CeCoPN (P4/nmm, #129) by r²SCAN+rVV10 => largest site-resolved magnetic moment 0.74 Bohr magnetons, Js 0.00 T, absolute spin polarisation at the Fermi level 0.00 %, energy gain of the FM state over the most stable alternative spin configuration -5.9 meV per magnetic atom
Ti2Nb3Fe10Sn5 intermetallic (Imm2, #44) by r²SCAN => largest site-resolved magnetic moment 2.64 Bohr magnetons, Js 0.00 T, absolute spin polarisation at the Fermi level 0.00 %, energy gain of the FM state over the most stable alternative spin configuration -11 meV per magnetic atom
Cu2ZrGeO6 (C2/m, #12) by r²SCAN => largest site-resolved magnetic moment 0.66 Bohr magnetons, Js 0.00 T, energy gain of the FM state over the most stable alternative spin configuration -22 meV per magnetic atom
lanthanum manganese antimonide LaMn4Sb12 (Im-3, #204) by r²SCAN => largest site-resolved magnetic moment 3.50 Bohr magnetons, Js 0.00 T, absolute spin polarisation at the Fermi level 0.00 %, energy gain of the FM state over the most stable alternative spin configuration -35 meV per magnetic atom
nickel gold fluoride Ni2AuF6 (P2_1/c, #14) by r²SCAN+U => largest site-resolved magnetic moment 1.72 Bohr magnetons, Js 0.00 T, energy gain of the FM state over the most stable alternative spin configuration -30 meV per magnetic atom
lutetium cobalt hydride Lu13Co18H24 (P4/mmm, #123) by r²SCAN (remark: the magnetic order is undecided) => largest site-resolved magnetic moment 1.96 Bohr magnetons, Js 0.62 T, absolute spin polarisation at the Fermi level 42 %, energy gain of the FM state over the most stable alternative spin configuration 0.0 meV per magnetic atom
MgFeCu2 intermetallic (R3m, #160) by r²SCAN (remark: the magnetic order is undecided) => largest site-resolved magnetic moment 2.78 Bohr magnetons, Js 0.00 T, absolute spin polarisation at the Fermi level 0.00 %, energy gain of the FM state over the most stable alternative spin configuration -1 meV per magnetic atom
vanadium manganese cobalt boride VMn2Co3B3 (Pmma, #51) by r²SCAN => largest site-resolved magnetic moment 2.81 Bohr magnetons, Js 1.25 T, absolute spin polarisation at the Fermi level 62 %, energy gain of the FM state over the most stable alternative spin configuration 58.1 meV per magnetic atom